First-principles data

Compound & Case & Theory & Remark & Si 2p3/2 binding energy (referenced to the vacuum level of the adsorbate-free surface, calibrated to one measured line) [eV] & XPS chemical shift of Si 2p3/2 from the substrate component [eV] \\
\hline
bare β-Si3N4(0001) & surface Si atom (bonded to 3 N, and to N of the adsorbate; 0.2 Å below the adsorbate-free surface's top heavy atom; one of 3 alike) beside reacted Ti(NMe2)4 (split into C6H18N3Ti (on N and Si) and C2H6N (on Si)), coverage 0.67 per nm² & PBEsol ΔSCF on r²SCAN+rVV10 geometries & its lab check passed, but had no case like this; the surface is metastable, as it has a lower form; other products may be lower & 106.96 & 0.23 \\